- aluminum (Al) (#225), H bound to a monovacancy, H coordination: 3 Al, incl. E_f(vacancy), H source: H₂ gas: RPBE on rescaled r2SCAN geometries (remark: not checked against measurements) energy of solution ΔE_sol (ZPE not included) 1.11 eV, heat of solution with the ZPE correction calculated in r2SCAN 1.14 eV